According to DFT-HSE06, Ba₂Mg₄Te₅S (space group C2, #5) has an E_mix (ref. BaMg₂S₃ and BaMg₂Te₃, both Immm) of 17.16 meV/atom.
At the DFT-HSE06 level, BaMg₂TeS₂ (space group Immm, #71) shows an E_mix (ref. BaMg₂S₃ and BaMg₂Te₃, both Immm) of 13.47 meV/atom.